| Formula | Symmetry | Case | Theory | Result |
|---|---|---|---|---|
| In2Al2NP3 | Pmm2 | Ge substituting for P (site 1 of 2), 1 in 12 | DFT (r2SCAN) | lattice parameter a 3.916 Å; b lattice parameter 7.584 Å; length of lattice vector c 5.424 Å; doped-site bond distance d_avg, averaged over the 4 nearest neighbours 2.506 Å; change in average atomic volume 0.880 % |
| FrNa₂Cu₃P₂ | R3̄m | point defect Cs_{Fr}, 1 in 4 | DFT (r2SCAN) | lattice parameter a 5.217 Å; length of lattice vector c 23.91 Å; doped-site bond distance d_avg, averaged over the 18 nearest neighbours 3.962 Å; change in average atomic volume -0.868 % |
| ZrTi₂Sn₂S₁₀ | P3m1 | - | r2SCAN+D3(BJ) | lattice parameter a 3.571 Å; length of lattice vector c 29.11 Å |
| YSI | - | 2D slab | DFT (r2SCAN) | lattice parameter a 4.194 Å; b lattice parameter 5.344 Å; out-of-plane distance between the outermost atoms 6.694 Å |